Formula  Symmetry  System  Functional  Remark  Result
Co diffusion along the Σ5 (001) twist grain boundary in fcc Cu  -  -  RPBE  the same calculation in r2SCAN missed its lab check  activation energy for migration of the Co–vacancy pair on Cu sites along [310] 0.29 eV; activation energy for migration of the Co–vacancy pair on Cu sites along [-130] 0.29 eV; E$_{m}$ of the Co interstitial/interstitialcy along [310] 0.23 eV; E$_{m}$ of the Co interstitial/interstitialcy along [-130] 0.23 eV
reaction SiHCl3* → SiCl3* + H* on Si-terminated MnP-type RhSi(011) (axes b < a < c) precovered with 3.8 CH2CHCH2 per nm²  -  surface cell area 1.58 nm²  harmonic transition-state theory on RPBE//rev-vdW-DF2  the layer has a lower arrangement that the search missed; the layer rearranges into a higher form than its reference, and a lower one may exist; may be too fast, as any rise to the separated fragments isn't counted; further bonds break past the saddle  log10 k$_{fwd}$ (s⁻¹) at 200 °C 6.4; log10 k$_{fwd}$ (s⁻¹) at 300 °C 7.3; log10 k$_{fwd}$ (s⁻¹) at 400 °C 8.0
cubic Y2O3  Ia-3  N on O's site next to N on O's site, charge -1, spin 1/2, about C2 symmetry, nucleus: Y with 2 N at 2.25 to 2.26 Å and 4 O at 2.30 to 2.35 Å, 2.25 Å from the atom with the most spin  HSE06  this charge is never the stable one; the isotropic part lacks core polarization  smallest-magnitude principal component of A(⁸⁹Y) 12.6 MHz; intermediate-magnitude principal component of A(⁸⁹Y) 12.9 MHz; largest-magnitude principal value of the ⁸⁹Y hyperfine tensor 13.3 MHz
B1 magnesium oxide  -  B substituting for Mg adjacent to the O vacancy, charge 0, spin 1/2, about Cs symmetry, nucleus: Mg with 5 O at 2.04 to 2.11 Å, 3.9 Å from the atom with the most spin  HSE06  the isotropic part lacks core polarization  principal value of A(²⁵Mg) with the lowest magnitude -24.1 MHz; ²⁵Mg principal hyperfine coupling constant of intermediate magnitude -24.1 MHz; principal value of A(²⁵Mg) with the greatest magnitude -28.9 MHz
amorphous mixed oxide of indium, gallium and zinc in the atomic proportions 1:4:1  -  O atom (bonded to 2 In and 1 Ga; 3.67 Å from the defect) at interstitial H (charge +1; as a hydroxyl; nearest metals Zn at 2.4 Å, In at 2.7 Å, In at 2.8 Å, Zn at 2.9 Å and Ga at 3.2 Å)  HSE06 on r2SCAN geometries  such values missed their lab check; a learned potential made the glass  ¹⁷O C_Q 3.58 MHz
N-modified Mo(100) (1.3 N nm⁻² added to the bare surface)  -  recoil ejection of MoN from the surface, collective kick of the MoN unit (shared ligands in) along the surface normal, outward, 9 Mo–Mo and 4 N–Mo bonds to the surface, Mo at −0.60 Å relative to the highest atom, 0.79 nm² cell, 0 K, one 8.047 eV trajectory, departing species = kicked atoms with ligands that went along, minus any shed  r2SCAN molecular dynamics  -  peak restoring force F$_{max}$ on the ejecting fragment 4.73 eV/Å; rise of the departing fragment at the greatest force 0.70 Å
SiH$_{3}$CH$_{3}$* on Co/Si-terminated CoSi$_{2}$(110)  -  -  detailed balance with unit sticking on optB88-vdW//rev-vdW-DF2  the same calculation in rev-vdW-DF2 missed its lab check on binding energies; some starts fell apart, so it may be short-lived  base-10 logarithm of the desorption rate constant in s⁻¹ at 200 °C 11.1; base-10 logarithm of the desorption rate constant in s⁻¹ at 300 °C 11.6; base-10 logarithm of the desorption rate constant in s⁻¹ at 400 °C 12.0
amorphous In-Ga mixed oxide with a molar In-to-Ga ratio of 1:5  -  Ga atom (with a share of the trapped electrons; neighbours O at 1.94, 1.98, 2.04 and 2.10 Å; nearest metal Ga at 2.55 Å; 1.72 Å from the defect) at an O vacancy (charge 0; the missing O was bonded to 3 Ga; nearest metals Ga at 1.4 Å, Ga at 1.7 Å, Ga at 2.8 Å, Ga at 3.1 Å and Ga at 3.3 Å)  LAK on r2SCAN geometries  such values missed their lab check; a learned potential made the glass; includes a lasting rearrangement of the glass  ⁷¹Ga QCC (C_Q) 33.7 MHz; EFG tensor asymmetry 0.04
amorphous Ga-Zn oxide (Ga:Zn = 1:2)  -  Zn atom (bonded to 4 O; 3.53 Å from the defect) at an O vacancy (charge +2; the missing O was bonded to 1 Ga and 3 Zn; nearest metals Ga at 2.1 Å, Zn at 2.4 Å, Zn at 2.4 Å, Zn at 2.6 Å and Zn at 3.3 Å)  HSE06 on r2SCAN geometries  such values missed their lab check; a learned potential made the glass; includes a lasting rearrangement of the glass  QCC C_Q for Zn-67 25.3 MHz
bare Ru(0001)  -  band of the rock of CH3 bonded to C (2 modes per cell) at the reacting site before the step Et* + H* → C2H6 (earlier: C2H6 dissociates at a bond to H), 1.0 nm² cell  r2SCAN+rVV10  not checked against measurements  surface-normal component of the infrared intensity per cell 0.7 km/mol
amorphous mixed oxide of indium, gallium and zinc in the atomic proportions 2:1:1  -  O atom (bonded to 2 In and 1 Zn; 3.44 Å from the defect) at an O vacancy with one H 3.4 Å away (charge -1; as H on metal; the missing O was bonded to 3 In and 1 Zn; the metals nearest to the vacant site are Ga at 1.6 Å, In at 1.7 Å, In at 2.4 Å, Zn at 3.0 Å and In at 3.6 Å)  HSE06 on r2SCAN geometries  such values missed their lab check; a learned potential made the glass; metals trap two of the electrons, and in HSE06 such forms are almost never as stable as charge +1  ¹⁷O C_Q 4.32 MHz
elementary step MoCl$_{5}$* → MoCl$_{4}$* + Cl* on tetragonal MoSi$_{2}$(112) (Si termination) with N(CH$_{3}$)$_{2}$ pre-adsorbed at 3.2 per nm²  -  surface cell area 1.24 nm²  harmonic transition-state theory on optB88-vdW//rev-vdW-DF2  the same calculation in rev-vdW-DF2 missed its lab check on clean surfaces' barriers; may be too fast, as any rise to the separated fragments isn't counted  log10 k$_{fwd}$ (s⁻¹) at 200 °C 9.5; log10 k$_{fwd}$ (s⁻¹) at 300 °C 10.1; log10 k$_{fwd}$ (s⁻¹) at 400 °C 10.5; log10 of the reactive uptake coefficient at 300 °C, excluding site blocking by the layer 0.0